Calculated properties

a C dangling bond (backed by three Si) with added OH near the interface of SiO2 on the polar faces of 4H-SiC, 0.9 Å into the 4H-SiC from interface 2, the C face, (000-1), of 4H-SiC against SiO2 by TASK (remark: one site in one model; one charge is only metastable; a lower structure may be missing; the same calculation in HSE06 missed its lab check) -> defect level (+1/0) above E$_{V}$ of 4H-SiC -0.15 eV